Computed values

wurtzite GaN in P63mc, interstitial W, charge +1, spin 1/2, about Cs symmetry, nucleus: Ga with 4 N at 1.88 to 1.96 Å, 3.51 Å from the atom with the most spin by r2SCAN on HSE06 geometries => quadrupole coupling eQVzz/h of ⁶⁹Ga 15.4 MHz, net spin on the atom (in its Voronoi cell) 0.006 electrons